{"compound": "Bi2Sb2STe5", "space_group": "P2/m", "system": "+0.5% biaxial strain in the (001) plane", "method": "rev-vdW-DF2", "E_strain [meV/atom]": 0.328, "mean in-plane stress σ∥ (positive = tensile) [GPa]": 0.328}
{"compound": "monoclinic SnSi3O8", "space_group": "C2, No. 5", "system": "+1.5% biaxial strain in the (001) plane", "method": "rigid-ion Morse (force field)", "E_strain [meV/atom]": 0.644, "mean in-plane stress σ∥ (positive = tensile) [GPa]": 0.454}
{"compound": "chalcopyrite CdSnP2", "space_group": "I-42d, No. 122", "system": "+5.4% shear strain between [110] and [001]", "method": "PET-OMat-S (machine-learned potential)", "E_strain [meV/atom]": 9.805, "shear stress component [GPa]": 2.213}
{"compound": "tetragonal Fe3Ni2", "space_group": "P4/mmm, No. 123", "system": "+1.6% uniaxial strain along [100], other dimensions held", "method": "EAM (force field)", "E_strain [meV/atom]": 2.934, "axial stress under uniaxial loading (tensile positive) [GPa]": 5.232}
{"compound": "trigonal MgCu5S5Se", "space_group": "P3m1, No. 156", "system": "+1.5% biaxial strain in the (0001) plane", "method": "MACE-MPA-0 (machine-learned potential)", "E_strain [meV/atom]": 3.169, "mean in-plane stress σ∥ (positive = tensile) [GPa]": 1.752}
{"compound": "MnAgIn2Te4", "space_group": "I-42m", "system": "+1.5% biaxial strain in the (001) plane", "method": "PET-OMat-S (machine-learned potential)", "E_strain [meV/atom]": 1.317, "mean in-plane stress σ∥ (positive = tensile) [GPa]": 0.411}
{"compound": "triclinic CuInSnTeSe3", "space_group": "P1, No. 1", "system": "-2.4% uniaxial strain along [010]", "method": "PET-OMat-S (machine-learned potential)", "E_strain [meV/atom]": 1.228, "axial stress under uniaxial loading (tensile positive) [GPa]": -0.576}
{"compound": "rhombohedral CuInSn2O6", "space_group": "R3, No. 146", "system": "-3% uniaxial strain along [0001]", "method": "PET-OMat-S (machine-learned potential)", "E_strain [meV/atom]": 3.823, "axial stress under uniaxial loading (tensile positive) [GPa]": -3.153}